Calculated properties

| Compound | Symmetry | System | Theory | Remark | Result |
|---|---|---|---|---|---|
| reaction Ru(CH2CHCHCH2)(PhEt)* → Ru(CH2CHCHCH)(PhEt)* + H* on Ru(0001) precovered with 7.5 O per nm² | - | 1.59 nm² cell, PhEt: ethylbenzene | RPBE//rev-vdW-DF2 | the barrier may be far too high, as the path may not begin at the reactant's lowest pose | transition-state energy referenced to the vapor-phase reactant 1.68 eV; change in transition-state energy from the clean surface, with both energies relative to the gas 1.83 eV |
| beta-Ga2O3 (C2/m) containing 3.2×10²¹ yttrium atoms per cubic centimeter in place of 8.33% of its gallium atoms | - | dopants: neutral and periodic, site neighbors: 6 O, lattice: undoped r2SCAN, SOC: off | HSE06 on r2SCAN geometries | not checked against measurements | shift of the valence band maximum on doping, referenced to the host atomic cores -0.046 eV; valence-band-edge spectral weight after doping 87 %; Y-projected weight of the valence-band edge 0.6 %; CBM energy of the doped crystal relative to the pristine CBM, after alignment at the host cores 0.268 eV; fraction of spectral weight preserved at the conduction band edge 87 %; Y-projected weight of the conduction-band edge 1.9 % |
| cubic GaAs | - | vacancy on the arsenic sublattice next to hydrogen in an interstitial position, total magnetization (μB): 1 for q = +1, 0 for q = 0 | DD-r2SCAN | one charge is never the lowest (negative U); from an extrapolated curve; such values missed their lab check | Franck–Condon shift d_FC in charge state +1, from the geometry of charge state 0 0.68 eV |
| Si-O bond breaking by acid hydrolysis (H3O⁺, aqueous) in the Si(OSiH3)F2-OSiH3 cluster model of SiO2 | - | explicit solvation by 6 further H2O, 1 mol dm⁻³ etchant, by an associative mechanism | ωB97M-V/SMD//B3LYP-D4 | this method missed its lab check; probably too high, as the hydronium must stay beside the bond | ΔE_elec of the adduct intermediate Int3 vs. separated reactants -20.6 kJ/mol; electronic energy change from the isolated reactants to the fourth TS (cleavage of the silicon–oxygen bond) -14.9 kJ/mol; ΔE_elec of the product complex vs. separated reactants -23.7 kJ/mol |
| N in place of O at the 180° domain wall on (010) in polar orthorhombic (Pca21) HfO2 | - | with the tetragonal pattern reversed and the polar layers in register, which is locally Pbca, at -2% biaxial strain across the polar axis, charge -1, defect at (0.25, 0.75, 0.25) of the non-polar parent's cell, 3-fold O site, one defect per 52 Å² of wall, wall moving with oxygen crossing the cation plane | LDA on r2SCAN+rVV10 geometries | not checked against measurements; uncorrected for its images' field, which can attract the wall | activation energy for the domain wall to step through the defect (easier direction) 0.752 eV; energy barrier for the domain wall to step through the defect in the harder direction 0.781 eV; overall activation energy for the domain wall to cross the defect, easier direction 0.807 eV; highest overall energy barrier for domain-wall motion past the defect in the harder direction 0.836 eV |
| Q³ α-cristobalite SiO2(101) surface (4.9 SiOH nm⁻²) | - | band of the O-H stretch of weakly hydrogen-bonded OH bonded to Si (the higher in wavenumber of 2 such; 2 modes per cell) at the reacting site before the step O-SiMe3* + Si2Cl6 → O-Si(SiCl3)Cl2* + SiMe3Cl (earlier: SiMe3(NMe2) binds at O-H and loses NMe2 as HNMe2; SiCl3 = trichlorosilyl), cell area 1.6 nm² | rev-vdW-DF2 | such values missed their lab check in r2SCAN+rVV10 | ω_harm (intensity-weighted mean) 3608 cm-1 |
| In vacancy near the Al2O3/cation-terminated In0.5Ga0.5As(001) interface | - | 9.3 Å into the In0.5Ga0.5As from interface 2, the lower cation-terminated (001) face of In0.5Ga0.5As against Al2O3, at a site bonded to 4 As | HSE06 hybrid DFT | one site in one model; the defect moves or rebonds away from this site; not converged with the cell's size; this method missed its lab check | effective electron correlation energy, U_eff, of the defect in charge state +1 0.88 eV; effective electron correlation energy, U_eff, of the defect in charge state 0 -0.44 eV; effective electron correlation energy, U_eff, of the defect in charge state -1 0.11 eV |
| diamond cubic Si | Fd-3m | Sb on Si's site next to interstitial Si, net spin 1 μB at charge +2 and 0 μB at charge +1 | HISS | it has rearranged away from the named sites; the pair isn't bound at some charges; this method missed its lab check | transition level ε(1+/2+) measured from the VBM 0.49 eV; transition level ε(1+/2+) measured down from the CBM 0.92 eV |
| reaction Mo(PhEt)2* → Mo(PhEt)* + PhEt* on Mo(110) precovered with 0.6 PhEt per nm² | - | 1.75 nm² cell, PhEt: ethylbenzene | rev-vdW-DF2 | this method missed its lab check on clean surfaces' barriers; the path may rise further; any barrier to entering the layer is left out; only an estimate, as no saddle converged | transition-state energy referenced to the vapor-phase reactant -1.09 eV |
| Ge segregant at the Σ3 (112)[1-10] STGB in bcc W | - | A = 0.74 nm² per solute | r2SCAN meta-GGA | not checked against measurements | surface binding energy of the solute relative to a substitutional site in bulk W, negative for binding, at the most stable site on either fracture surface -2.86 eV |
| InGaZnO4 | - | O recoil, layered, Ga/Zn ordered, cell edges b < a < c, bound to 1 Ga and 3 In, 182 atoms in the cell, 0 K, PKA direction [-1 0.49 -0.37] (60° from the nearest bond direction), aimed 0.8 Å wide of the Zn atom 3.7 Å ahead | r2SCAN molecular dynamics | not checked against measurements; may depend on the k-points and the cell's size | stored energy E_stored of the relaxed displacement damage from a primary knock-on atom of 20.6 eV 5.99 eV |
| single indium vacancy near the interface of fully strained In0.5Ga0.5As on (001)-oriented InP | - | 8.1 Å into the In0.5Ga0.5As from interface 1, site bonded to 4 As | HSE06 hybrid DFT | one site in one model; this method missed its lab check | Fermi-contact term A_iso for As-75, atom of highest spin density, q = -2 313.7 MHz |